When Hf2CoCu3Al2 (space group P3m1, No. 156) is calculated with MS-PBEl, the density of states within about 0.2 eV of the Fermi energy is 0.518 states/eV per atom.